Calculated properties

[r²SCAN+rVV10] AlOF (aluminium oxyfluoride) in P-3, nonmagnetic calculation: K_0 = 80 GPa
[r²SCAN, on the structure from r²SCAN, of the electrons alone, at long wavelengths] Ag2Cd(CN)4 in P2/m: r2SCAN refractive index = 1.822, r²SCAN-calculated refractive index anisotropy Δn = 0.167
[HSE06] BeCO3 (beryllium carbonate) in Ama2: calculated band gap E_g = 7.82 eV
[r2SCAN] LiMgTi4Pd4 in P4/mmm: density = 7.03 g/cc, E_coh per atom = 4.39 eV/atom, DOS(E_F) = 0.488 per eV per atom